We ran r2SCAN+rVV10 on Hg6Si2O7 in C2/m and found that its density is 9.17 g/cc, its signed distance to the hull of all other phases (positive above) is -34 meV per atom and its cohesive energy per atom is 3.70 eV/atom. Experimentally, it has a density of 9.11 g/cm³ (edgarbaileyite, calculated from cell data, X-ray cell). When Y2MoO5 in Pnma is calculated with r2SCAN+U, the bulk modulus is 199 GPa. We ran DFT (r2SCAN) on Lu2CSe in R-3m and found that its shear modulus is 84 GPa and its elastic modulus is 202 GPa. We ran DFT (r2SCAN) on MgZr3Zn4 in Im-3m and found that its shear modulus is 31 GPa and its elastic modulus is 84 GPa. When LaNiSb in P6_3/mmc is calculated with DFT (r2SCAN), the shear modulus is 34 GPa and the elastic modulus is 91 GPa. We ran hybrid DFT (HSE06) on Ba2GeTe2Se2 in P2_1/m and found that its calculated band-gap energy is 1.54 eV. We ran r2SCAN, against HSE06's band edges on an interstitial C atom (C_i) in Al2SnO4 in Ama2 and found that its position of the defect's donor level below E_CBM is 2.81 eV, its acceptor transition level relative to the valence band maximum is 2.59 eV and its trap depth of the deepest defect level, relative to the nearest band edge is 2.09 eV. When Cu2CdSiSeS3 in Pmn2_1 is calculated with DFT (r2SCAN), the density is 4.63 g/cc, the signed distance to the hull of all other phases (positive above) is 17 meV per atom and the cohesive energy per atom is 3.70 eV/atom. When interstitial Na in MgHg2Cd2Te5 in I-4m2 is calculated with the study of a defect (r2SCAN+rVV10, against HSE06's band edges), the E_form (mid-gap Fermi level, growth conditions favoring the defect) is 0.11 eV and the ΔE_f of the interstitial (E_F at mid-gap, μ of the pure element) is -1.44 eV. When Ir3Zn in Imm2 is calculated with DFT (r2SCAN), the shear modulus is 132 GPa and the elastic modulus is 345 GPa. When zinc-blende indium nitride (reaction: release_N2) is calculated with the RPA on a reaction (on r2SCAN's orbitals, with some energies from r2SCAN) (remark: from its rivals), the RPA N2 release energy is 0.16 eV per molecule. When TbOBr in P4/nmm is calculated with DFT (r2SCAN), the density is 6.67 g/cc and the signed distance to the hull of all other phases (positive above) is -108 meV per atom.